Computed values

Compound & Space group & Method & Volume [Å³ per atom] \\
\hline
CaSn2(BO3)2 & P-3, trigonal & r2SCAN & 15.7 \\